First-principles data

Ru(0001) surface reaction AlH3(N(CH3)3) → AlH3 + N(CH3)3 (all species adsorbed) by harmonic transition-state theory on r2SCAN+rVV10//rev-vdW-DF2 (remark: the same calculation in rev-vdW-DF2 missed its lab check on barriers; it probably has a faster way to split) => log10 k_fwd (s⁻¹) at 200 °C -2.2, log10 k_fwd (s⁻¹) at 300 °C 0.7, log10 k_fwd (s⁻¹) at 400 °C 2.7, log10 of the reverse rate constant in s⁻¹ at 300 °C, per site at unit coverages 5.5, reactive sticking coefficient at 300 °C (log10) 0.0
HF(ads) → F(ads) + H(ads) on Mo(110) at 11.6 nm⁻² C precoverage, surface cell area 1.12 nm² by harmonic transition-state theory on RPBE//rev-vdW-DF2 (remark: the surface itself rearranges; the layer rearranges into a lower form than its reference; an adsorbed state may be short-lived; the layer has a lower arrangement that the search missed; counts from the reactant's rearranged layer; the search may have missed a lower arrangement of the layer; may include a further rebuilding of the surface) => log10 k_fwd (s⁻¹) at 200 °C 7.9, log10 k_fwd (s⁻¹) at 300 °C 8.7, log10 k_fwd (s⁻¹) at 400 °C 9.3
reaction Ir(Me-amd)(CO)2* + O* → Ir(Me-amd)(CO)* + CO2* on Ir(111), Me-amd: N,N'-dimethylacetamidinate by harmonic transition-state theory on RPBE//rev-vdW-DF2 => log10 of the site-normalized forward rate constant in s⁻¹ at unit coverages, 200 °C -7.4, log10 of the site-normalized forward rate constant in s⁻¹ at unit coverages, 300 °C -4.0, log10 of the site-normalized forward rate constant in s⁻¹ at unit coverages, 400 °C -1.7, log10 of the reverse rate constant in s⁻¹ at 300 °C, per site at unit coverages 0.5
reaction Rh(CH2CHCHCH2)(Cp)* → Rh(cyclo[CCHCHCHCH])(CH2CHCHCH2)* + H* on Rh(111) by harmonic transition-state theory on optB88-vdW//rev-vdW-DF2 (remark: the same calculation in rev-vdW-DF2 missed its lab check on barriers) => log10 k_fwd (s⁻¹) at 200 °C 7.6, log10 k_fwd (s⁻¹) at 300 °C 8.4, log10 k_fwd (s⁻¹) at 400 °C 9.1, log10 of the reverse rate constant in s⁻¹ at 300 °C, per site at unit coverages 1.4, reactive sticking coefficient at 300 °C (log10) 0.0